First-principles data

| Crystal | Space group | System | Functional | Result |
|---|---|---|---|---|
| C$_{12}$H$_8$CoCuN$_8$O$_4$ | C2/c | - | r2SCAN+rVV10 | closest C–H contact distance 1.08 angstrom; NN N–N separation 1.15 angstrom; closest C–O contact distance 1.26 angstrom; closest C–N contact distance 1.34 angstrom; NN C–C separation 1.38 angstrom; closest Cu–O contact distance 1.95 angstrom |
| Ir$_2$FeGa | I4/mmm | - | r2SCAN+SOC | anisotropy constant K 7.60 MJ/m³; magnetic anisotropy energy (MAE) 2.6 meV per magnetic atom; anisotropy field 20 T; magnetic hardness parameter κ 3.16; BH_max limit 190 kJ/m³; spin contribution to the magnetization 0.98 T |
| Rb2NaEuCl6 | Fm-3m | - | HSE06 | computed energy gap 2.57 eV |
| CaIr$_2$O$_6$ | Pnma | - | HSE06 | computed energy gap 0.88 eV |
| beta-Gd$_2$B$_4$O$_9$ | - | - | r²SCAN | K/μ 1.83; longitudinal elastic wave velocity (v$_l$) 6.84 km s⁻¹; shear sound velocity 3.85 km s⁻¹; v$_m$ 4.28 km s⁻¹; Debye temperature 603 K; κ$_{ph}$,min 1.8 W/mK |
| Mg3Ti2O7 | Cmc21 | - | r²SCAN | average volume of magnesium atoms by Bader partitioning 4.8 Å3; average volume of titanium atoms by Bader partitioning 6.7 Å3; average volume of oxygen atoms by Bader partitioning 13.3 Å3 |
| Mo$_2$AlC | R3m | - | r²SCAN | average Bader charge of Mo 0.40 e; average Bader charge of Al 0.61 e; average Bader charge of C -1.42 e |
| SnTa$_2$O$_6$ | C2/m | - | r²SCAN | average Bader charge of Sn 1.60 e; average Bader charge of Ta 2.95 e; average Bader charge of O -1.25 e |
| SrMgSn2 | P4/mmm | - | r²SCAN | n(Sn 5s) per atom summed over filled states 1.7; occupied Sn 5s band centre relative to E$_F$ -7.01 eV; n(Sn 5p) per atom summed over filled states 3.3; occupied Sn 5p band centre relative to E$_F$ -2.10 eV |
| LiSr$_3$IrO$_6$ | C2/c | - | r²SCAN | unsigned on-site spin magnetic moment (Ir, w/ SOC) 0.71 Bohr magnetons |
| CsBeNpTe3 | P21/m | - | r2SCAN+rVV10 | formation energy -1.06 eV/atom |
| BiAlO$_3$ | P2$_1$/c | - | r2SCAN shifted to the HSE06 gap | refractive index n (λ → ∞) 2.04; optical dielectric constant 4.17; 589 nm refractive index 2.10; long-wavelength birefringence 0.095; birefringence (λ = 589 nm) 0.107; V-number 26 |
| ZrCo$_2$Ge$_2$ | I4/mmm | - | r²SCAN | formation energy -0.42 eV/atom |
| AgMgNiF$_6$ | C2/c | - | r2SCAN+U shifted to the HSE06 gap | refractive index n (λ → ∞) 1.74; optical dielectric constant 3.03; 589 nm refractive index 2.13; long-wavelength birefringence 0.130; birefringence (λ = 589 nm) 0.243; direct optical absorption onset E$_{onset}$ at 1 μm⁻¹ 2.12 eV |
| VFe$_4$Ir | C2/m | 193Ir Mössbauer spectrum | r²SCAN | isomeric shift of iridium referred to Ir metal 0.64 mm/s |
| Rb4U3PuO12 | I4/mmm | - | r2SCAN+U | average volume per atom 16.3 Å^3/atom |
| AgAlSnS$_4$ | Imma | - | HSE06 | computed minimum direct band gap 1.46 eV; computed band gap with SOC 1.41 eV; computed direct gap E$_g$,dir with spin-orbit coupling included 1.44 eV |
| NiZrF6 | R-3 | - | r2SCAN+U | average spin moment per Ni atom including induced moments 2 Bohr magnetons |
| Ra₂AsBr | R3̄m | - | HSE06 | computed minimum direct band gap 1.84 eV; computed band gap with SOC 1.64 eV; computed direct gap E$_g$,dir with spin-orbit coupling included 1.73 eV |
| CmBS$_3$ | Pna2$_1$ | - | r²SCAN | average volume per atom 19.9 Å^3/atom |
| BaVOF$_4$ | Pca2$_1$ | - | r2SCAN+U | average Bader charge of Ba 1.76 e; average Bader charge of V 2.32 e; average Bader charge of O -1.07 e; average Bader charge of F -0.75 e |
| La$_5$Bi$_4$As | I4/mmm | - | r2SCAN+rVV10 | average volume of lanthanum atoms by Bader partitioning 24.8 Å3; average volume of bismuth atoms by Bader partitioning 46.3 Å3; average volume of arsenic atoms by Bader partitioning 40.7 Å3 |
| ZrMn$_{10}$Si$_2$ | P2$_1$ | - | r²SCAN | Zr-site V$_{zz}$ 2.88 ×10²¹ V/m²; Zr-site field-gradient asymmetry parameter 0.45; magnitude of C$_Q$(Zr) 12.2 MHz; max. NQR freq. (Zr) 3.54 MHz |
| MnSnO$_3$ | R3c | - | r2SCAN+U shifted to the HSE06 gap | n$_{⊥c}$ (λ = 589 nm) 2.14; n$_c$(589 nm) 2.03 |